Computed values

ZrSi₂ [Cmcm], substitutional Ti (Ti_Si) in the off-centre configuration, Si 4c site with nearest-neighbor Si at 2.39 Å | r²SCAN (remark: not checked against measurements) | formation energy relative to that of Ti's most stable site (extreme Zr-rich limit, where a native defect costs no energy) 0.00 eV | formation energy relative to that of Ti's most stable site (extreme Si-rich limit, where a native defect costs no energy) 4.32 eV | formation energy relative to that of Ti's most stable site (chemical potentials midway between their two extremes) 1.98 eV
CoSi [P2₁3], titanium atom occupying a silicon lattice site | GGA-PBEsol (remark: not checked against measurements) | formation energy relative to that of Ti's most stable site (extreme Co-rich limit, where a native defect costs no energy) 0.00 eV | formation energy relative to that of Ti's most stable site (extreme Si-rich limit, where a native defect costs no energy) 0.42 eV | formation energy relative to that of Ti's most stable site (chemical potentials midway between their two extremes) 0.00 eV
CuAl [C2/m], titanium atom occupying a copper lattice site, Cu 4i site having Al as its 1NN at 2.38 Å, cell setting with β = 125° | RPBE (remark: not checked against measurements) | formation energy relative to that of Ti's most stable site (extreme Cu-rich limit, where a native defect costs no energy) 0.60 eV | formation energy relative to that of Ti's most stable site (extreme Al-rich limit, where a native defect costs no energy) 0.33 eV | formation energy relative to that of Ti's most stable site (chemical potentials midway between their two extremes) 0.33 eV